DFT results

Crystal; Case; Theory; Remark; Result
gas-phase reaction Pt(MeCp)(CH3)3 → Pt(MeCp)(CH2)(CH3) + CH4; -; ωB97M(2)//PBE0-D3(BJ); not checked against measurements; ΔH_rxn at 298 K 82.6 kJ/mol
SiH(NMe2)3 adsorbed on fluorinated monoclinic HfO2(-111), with 18.3 F per nm²; molecular adsorption, coverage 0.76 nm⁻²; r2SCAN+rVV10; "not checked against measurements; the surface is metastable, as it has a lower form; a bond of the surface opens"; adsorbate binding energy Eb (more negative = stronger binding) -1.62 eV
neutral Si–O bond hydrolysis in Si(OH)2F–OSi(OH)3 (SiO2 cluster model) in water; neat H₂O, associative path, 3 added explicit H₂O; ωB97M-V/C-PCM//B3LYP-D4; "this method missed its lab check; in ωB97M-V/SMD it lies below a neighboring minimum, so is no barrier from that side"; "Gibbs free energy of the second transition state (H transfer) relative to the separated reactants at 25 °C 49.7 kJ/mol; G(TS3, H transfer) − G(isolated reactants) at 25 °C 50.5 kJ/mol"
bond scission of adsorbed Al(CH3)3I that gives Al(CH3)3* and I* on molybdenum (111); -; harmonic transition-state theory on r2SCAN+rVV10//rev-vdW-DF2; the same calculation in rev-vdW-DF2 missed its lab check on barriers; "lg(k_fwd/s⁻¹) at 200 °C 9.8; lg(k_fwd/s⁻¹) at 300 °C 10.2; lg(k_fwd/s⁻¹) at 400 °C 10.5; log10 kb (s⁻¹ per site, unit coverages) at 300 °C -10.0"
gaseous YFCl2; name: dichlorofluoroyttrium; ωB97X-D3(BJ); -; "vibrational wavenumber in the harmonic approximation (mode 1 out of 6, lowest first) 48 cm^-1; vibrational wavenumber in the harmonic approximation (mode 2 out of 6, lowest first) 79 cm^-1; vibrational wavenumber in the harmonic approximation (mode 3 out of 6, lowest first) 120 cm^-1; vibrational wavenumber in the harmonic approximation (mode 4 out of 6, lowest first) 350 cm^-1; vibrational wavenumber in the harmonic approximation (mode 5 out of 6, lowest first) 394 cm^-1; vibrational wavenumber in the harmonic approximation (mode 6 out of 6, lowest first) 602 cm^-1"
oxygen–iron neutral-atom pair in isolation; lowest electronic state found, positive when Fe carries the partial positive charge; scalar-relativistic r2SCAN; -; "permanent dipole moment (PDM) at R = 0.9 Å -3.87 D; permanent dipole moment (PDM) at R = 1 Å -2.69 D; permanent dipole moment (PDM) at R = 1.1 Å -0.06 D; permanent dipole moment (PDM) at R = 1.2 Å 0.92 D; permanent dipole moment (PDM) at R = 1.3 Å 1.90 D; permanent dipole moment (PDM) at R = 1.4 Å 2.83 D"
interstitial hydrogen near the interface between SiO2 and Si(111); 1.2 Å into the amorphous SiO2 from interface 2, bonded to 1 O at charge +1, bonded to 1 Si at charge -1, Fermi level at the VBM of Si, against H2 molecules; HSE06; "one site in one model; not checked against measurements"; "defect formation energy E_f for q = +1 0.63 eV; defect formation energy E_f for q = -1 2.10 eV"
indium gallium oxide (amorphous, 2 In per 1 Ga); In atom (bonded to 5 O at 2.05 to 2.39 Å), quenched sample no. 2, free of defects; HSE06 on r2SCAN geometries; "such values missed their lab check, which had only other elements; a learned potential made the glass; the sign means little, as η is near 1"; indium-115 quadrupolar coupling C_Q -286 MHz